crystal	method	remark	refractive index at 1550 nm
melt-quenched amorphous germanium-antimony-tellurium-selenium (6 at.% Ge, 6 at.% Sb, 71 at.% Te and 17 at.% Se)	r2SCAN with HSE06's shift	a learned potential made the glass	4.331
amorphous Ge43Si17Se40	r2SCAN with HSE06's shift	a learned potential made the glass	3.626
amorphous Ge21Te46S25Se8	r2SCAN with HSE06's shift	a learned potential made the glass	3.281
amorphous In16As5Se79	r2SCAN with HSE06's shift	a learned potential made the glass	2.918
melt-quenched amorphous indium-antimony-tellurium-selenium (18 at.% In, 5 at.% Sb, 46 at.% Te and 31 at.% Se)	r2SCAN with HSE06's shift	a learned potential made the glass	4.172
amorphous As5Se95	r2SCAN with HSE06's shift	a learned potential made the glass	2.645
melt-quenched amorphous germanium-tellurium-selenium (9 at.% Ge, 63 at.% Te and 28 at.% Se)	r2SCAN with HSE06's shift	a learned potential made the glass	4.242
melt-quenched amorphous germanium-tellurium-selenium (39 at.% Ge, 21 at.% Te and 40 at.% Se)	r2SCAN with HSE06's shift	a learned potential made the glass	3.200
melt-quenched amorphous silicon-antimony-tellurium (13 at.% Si, 7 at.% Sb and 80 at.% Te)	r2SCAN with HSE06's shift	a learned potential made the glass	4.272
melt-quenched amorphous germanium-arsenic-selenium (16 at.% Ge, 17 at.% As and 67 at.% Se)	r2SCAN with HSE06's shift	a learned potential made the glass	2.602
melt-quenched amorphous arsenic-tellurium-selenium (22 at.% As, 38 at.% Te and 40 at.% Se)	r2SCAN with HSE06's shift	a learned potential made the glass	3.785
melt-quenched amorphous germanium-silicon-antimony-sulfur (28 at.% Ge, 6 at.% Si, 29 at.% Sb and 37 at.% S)	r2SCAN with HSE06's shift	a learned potential made the glass	4.018
melt-quenched amorphous arsenic-antimony-sulfur (29 at.% As, 33 at.% Sb and 38 at.% S)	r2SCAN with HSE06's shift	a learned potential made the glass	3.387
melt-quenched amorphous arsenic-antimony-tellurium (13 at.% As, 28 at.% Sb and 59 at.% Te)	r2SCAN with HSE06's shift	a learned potential made the glass	4.830
melt-quenched amorphous tin-germanium-selenium (5 at.% Sn, 19 at.% Ge and 76 at.% Se)	r2SCAN with HSE06's shift	a learned potential made the glass	2.528
melt-quenched amorphous germanium-silicon-antimony-sulfur (30 at.% Ge, 23 at.% Si, 9 at.% Sb and 38 at.% S)	r2SCAN with HSE06's shift	a learned potential made the glass	3.296
amorphous Ge32Sb27Te41	r2SCAN with HSE06's shift	a learned potential made the glass	5.070
amorphous As37Ge28Se35	r2SCAN with HSE06's shift	a learned potential made the glass	3.390
melt-quenched amorphous germanium-arsenic-selenium (31 at.% Ge, 19 at.% As and 50 at.% Se)	r2SCAN with HSE06's shift	a learned potential made the glass	3.092
melt-quenched amorphous antimony-tellurium (43 at.% Sb and 57 at.% Te)	r2SCAN with HSE06's shift	a learned potential made the glass	4.995
melt-quenched amorphous germanium-tellurium-selenium (35 at.% Ge, 16 at.% Te and 49 at.% Se)	r2SCAN with HSE06's shift	a learned potential made the glass	2.941
amorphous Ge27Se57S16	r2SCAN with HSE06's shift	a learned potential made the glass	2.326
amorphous Ge6Te83Se11	r2SCAN with HSE06's shift	a learned potential made the glass	4.579
melt-quenched amorphous tin-germanium-sulfur (12 at.% Sn, 35 at.% Ge and 53 at.% S)	r2SCAN with HSE06's shift	a learned potential made the glass	2.950